{"compound": "hexagonal Co3LuB2", "space_group": "P6/mmm, hexagonal", "method": "DFT-r2SCAN", "net magnetic moment μ [μB/atom]": 0.05}